zinc-blende Si₀.₅Ge₀.₅; GFN1-xTB (tight binding); calculated Vickers hardness (empirical relation): 5.918 GPa; aggregate compressional wave velocity VP: 5.967 km s⁻¹; transverse elastic wave velocity in the polycrystal: 3.294 km s⁻¹; elastic Debye temperature θD: 383.4 K
ordered Hf₀.₇₅Zr₀.₂₅O₂ (P1), +1.5% shear strain between [010] and [001]; optB88-vdW; calculated energy gap: 3.82 eV
WPtS₄ (P6̄m2), -2% biaxial strain in the (0001) plane; PBE+D3(BJ); volume per atom: 17.6 Å³/atom
NaS (P63/mmc); WC; density of electronic states g(E) within roughly 0.2 eV on either side of the Fermi level: 1.946 states/eV per atom; average Fermi velocity: 1.288 10⁵ m/s; total-energy difference E − E_P6̄2m: 617.6 meV/atom
Rb₂VNbO₆ (Fm3̄m), on the lattice of Rb2TaNbO6; PBEsol; calculated energy gap: 0.49 eV
ordered WSe₀.₅Te₁.₅ (P3m1), -1.2% uniaxial strain along [11-20]; LDA; volume per atom: 22.6 Å³/atom
TiSiC₂ (P3m1), -1% biaxial strain in the (0001) plane; r²SCAN; total energy per atom referenced to zero strain: 2.845 meV/atom; half-trace of the in-plane stress tensor (compression negative): -3.531 GPa
ordered Cd₀.₅Zn₀.₅S (P4̄m2); LDA; calculated energy gap: 1.54 eV
Pb₂HgSe₃ (P3̄m1); PBE; unit-cell parameter a: 4.317 Å; lattice parameter c: 10.40 Å; density: 8.424 g/cm³; mean NN distance: 3.013 Å; minimum first-shell distance around Se: 2.942 Å; maximum distance from Se to its first-shell neighbors: 3.088 Å
SnNbGe2 (P-4m2); RPBE; volume per atom: 29.5 Å³/atom
ZnGa₂As₂ (Cmmm), on the lattice of MgGa2As2; PBE+D3; calculated energy gap: 0.00 eV
CuFeTa₂O₇ (C2); PBEsol; density: 6.990 g/cm³; mean NN distance: 1.890 Å; b-axis length: 8.358 Å; lattice parameter c: 5.304 Å; lattice parameter β (conventional cell): 102.5 deg; average distance from the Ta site to its 4 nearest neighbors: 1.895 Å